DFT results

tetragonal O in P4_2/mnm by r2SCAN+rVV10 -> electron band mass 4.20 mₑ
ErH3O12S3-II by DFT (r2SCAN) -> electron band mass 2.10 mₑ
triclinic F2Li2MnO8P2V in P-1 by r2SCAN+U -> electron band mass 32.00 mₑ
monoclinic Ca3O5Si in Cm by DFT (r2SCAN) -> electron band mass 0.53 mₑ
triclinic C12H2AgBr2N4 in P-1 by r2SCAN+rVV10 -> electron band mass 2.00 mₑ
orthorhombic F2HK3 in Immm by DFT (r2SCAN) -> electron band mass 1.10 mₑ
K3PtHS2O6Cl2 in Cmc21 by DFT (r2SCAN) -> electron band mass 1.40 mₑ
rhombohedral CaO3Sb in R3 by DFT (r2SCAN) -> electron band mass 1.00 mₑ
monoclinic AtNiO6Ra in C2 by r2SCAN+U -> electron band mass 2.90 mₑ
monoclinic O6P2Sr in C2/c by DFT (r2SCAN) -> electron band mass 0.52 mₑ
rhombohedral LaO3Sb in R3m by DFT (r2SCAN) -> electron band mass 0.80 mₑ
Sr2YNi2AlO7 in Ima2 by r2SCAN+U -> electron band mass 1.30 mₑ
rhombohedral Li4S8TbY3 in R-3m by DFT (r2SCAN) -> electron band mass 0.49 mₑ
cubic BaCrH6Rb in F-43m by DFT (r2SCAN) -> electron band mass 1.50 mₑ
triclinic MgMn2Na3O6 in P1 by r2SCAN+U -> electron band mass 4.40 mₑ
Rb2CuBr4 in P4/mmm by r2SCAN+rVV10 -> electron band mass 14.00 mₑ